Formula  Space group  Case  Functional  Remark  Substitution energy E_sub [eV]
TaPt2S4Se2  P-3m1, #164  P at the Se position, on 1 of 8 sublattice sites  PET-OMAD-S (machine-learned potential)  doubtful: it includes the strain energy of another functional's geometry  0.5
ordered Ta0.5Nb0.5Co3  P4/mmm, #123  Mo at the Ta position, on 1 of 4 sublattice sites  DFT-PBEsol  -  0.8
ordered Mg0.75Zn0.25O  Pm-3m, #221  Ag at the Zn position, on 1 of 4 sublattice sites  DFT (LDA)  doubtful: it includes the strain energy of another functional's geometry  3.6
Be5O4S  R3m, #160  Se at the S position, on 1 of 4 sublattice sites  PBE+D3(BJ)  doubtful: it includes the strain energy of another functional's geometry  2.1
hexagonal close-packed Al  -  substitutional Cd dopant, on 1 of 48 sublattice sites  MACE-MPA-0 (machine-learned potential)  -  0.6
lead cadmium selenide (Pb3CdSe4)  R-3m, #166  In at the Pb position (site 1 of 2), on 1 of 12 sublattice sites  DFT (r2SCAN)  doubtful: it includes the strain energy of another functional's geometry  0.6
TiCuAl4  I4/mmm  Ni substituting for Cu, 1 in 4  MACE-MPA-0 (machine-learned potential)  -  -0.6
ordered Mg0.5Cd0.5Te  P3m1, #156  As at the Te position (next to 3 Cd and 1 Mg), on 1 of 18 sublattice sites  PET-OMat-S (machine-learned potential)  -  1.1
ordered Ge0.4Si0.6  C2/m, #12  B at the Si position (next to 4 Ge), on 1 of 18 sublattice sites  DFT (LDA)  doubtful  0.8
Ga3Al2P3As2  Cm, #8  Zn at the Ga position (next to 4 As), on 1 of 9 sublattice sites  DFT-PBEsol  -  0.8
TaWSSe3  P3m1, #156  Te at the S position, on 1 of 4 sublattice sites  rev-vdW-DF2  -  1.5
Cr3Ge2  P-6m2  Ga substituting for Ge (3-fold site), 1 in 12  DFT (r2SCAN)  -  0.1
intermetallic Ba5Sn3  Fmmm, #69  In at the Sn position (8-fold site), on 1 of 12 sublattice sites  DFT (r2SCAN)  doubtful: it includes the strain energy of another functional's geometry  1.0
indium gallium aluminum phosphide (In2GaAlP4)  P3m1, #156  Ge at the Al position, on 1 of 4 sublattice sites  DFT-PBE  -  1.6
In2CTe  R3m, #160  As at the C position, on 1 of 7 sublattice sites  DFT-PBEsol  doubtful: it includes the strain energy of another functional's geometry  -2.7
C15 ZrZn2  Fd-3m, #227  Y at the Zr position, on 1 of 8 sublattice sites  DFT-PBEsol  -  0.1
MoSSe  P-6m2, #187  Fe at the Mo position (next to 6 Se), on 1 of 8 sublattice sites  MACE-MPA-0 (machine-learned potential)  doubtful: it includes the strain energy of another functional's geometry  2.0
CdZnSeS  I212121  As substituting for S, 1 in 8  PBE+D3(BJ)  doubtful: it includes the strain energy of another functional's geometry  2.3
Y2CH2  P-3m1, #164  N at the C position, on 1 of 6 sublattice sites  DFT (r2SCAN)  -  -3.0
Hf2SSe2Te  P3m1, #156  Br at the S position, 1 in every 4, with +1.2% equibiaxial strain parallel to (0001) in the ordered crystal's frame  rSCAN  doubtful: it includes the strain energy of another functional's geometry  0.6
MgZn4SSe4  Cm, #8  As at the Se position (site 3 of 4), on 1 of 12 sublattice sites  PW91  doubtful: it includes the strain energy of another functional's geometry  2.6
rock-salt SrS  Fm-3m  Se substituting for S, 1 in 27  AM05  doubtful: it includes the strain energy of another functional's geometry  0.2
ordered CoGe0.25Si0.75  R3, #146  Sn at the Ge position, on 1 of 4 sublattice sites  PET-OMat-S+D3(BJ) (machine-learned potential)  -  1.3
ordered CdSe0.2Te0.8  Cm, #8  S at the Te position (site 3 of 4), on 1 of 12 sublattice sites  optB88-vdW  doubtful: it includes the strain energy of another functional's geometry  -0.4
copper zinc tin selenide (Cu2ZnSnSe4)  I-42m, #121  Te at the Se position, on 1 of 20 sublattice sites  DFT (r2SCAN)  doubtful: it includes the strain energy of another functional's geometry  0.5
Ga3NPAs  P3m1, #156  Se at the As position, on 1 of 4 sublattice sites  DFT-PBEsol  -  -0.4
AsSb3STe2Se3  Cm, #8  Ti at the Sb position (next to 2 S, 2 Se and 1 Te), on 1 of 9 sublattice sites  DFT (LDA)  doubtful: it includes the strain energy of another functional's geometry  -1.6
intermetallic TiAu2  I4/mmm, #139  Zr at the Ti position, on 1 of 9 sublattice sites  MACE-MPA-0 (machine-learned potential)  -  -0.3
NbRu2Al  Fm-3m  Zn substituting for Al, 1 in 8  DFT-PBEsol  -  1.4
ruthenium germanide (RuGe)  Pm-3m, #221  Pd at the Ru position, on 1 of 16 sublattice sites  optB88-vdW  doubtful: it includes the strain energy of another functional's geometry  0.0
zinc-blende InP  F-43m, #216  Hg at the In position, on 1 of 16 sublattice sites  PET-MAD-S 1.6+D3(BJ) (machine-learned potential)  -  1.3
ordered RuGe0.25Si0.75  R3, #146  In at the Ge position, on 1 of 4 sublattice sites  DFT-PBEsol  -  1.6